Pt7Ge in Fm-3m by r²SCAN+SOC -> density of states within about 0.4 eV of the Fermi level 0.888 states/eV per atom
Ta2WSi2 in P4/mbm, neutral V_Ta, 30 atoms per supercell by HSE12s -> density of states within about 0.4 eV of the Fermi level 0.388 states/eV per atom
Nb3Rh in Fm-3m, (110) slab, 4.5 Å thin film by BEEF-vdW -> work function 4.46 eV
MgY2ZrO6 in P21/c, neutral V_Mg, 40 atoms per supercell by TASK -> net spin moment of the cell 2 μB, largest spin moment on one atom 0.308 μB
pyrochlore Ca2Nb2O7, Si_Nb, substituted fraction x = 1/8 by DFT (PBEsol) -> lattice constant a 10.29 Å, mean distance from the doped site to its 6 nearest neighbours 1.803 Å, change in volume per atom -3.224 %
MgLaNiAl in Cmc21, (110) slab, 11.9 Å thin film by r²SCAN+rVV10 -> work function 4.14 eV
MgHg2SSe2 in Cmc21, (010) surface, 7.3 Å film by HSE06 hybrid DFT -> mean distance to the nearest neighbour 2.493 Å, distance between the film's outermost nuclei 5.492 Å, shortest distance between two atoms 2.365 Å
Li8Rh4Al3Ga in P-43m by WC (remark: doubtful: it includes the strain energy of another functional's geometry) -> energy of mixing from Li2RhGa and Li2RhAl in the F-43m structure -0.786 meV/atom